First-principles data

We ran r²SCAN on tetragonal NbO5P (space group P4/n) and found that its theoretical density is 4.00 g cm⁻³ and its atomization energy per atom is 6.12 eV atom⁻¹. When K2MnTe2 (space group Ibam) is calculated with r2SCAN+rVV10, the theoretical density is 3.64 g cm⁻³, the energy relative to competing phases is -37 meV/atom and the atomization energy per atom is 3.14 eV atom⁻¹.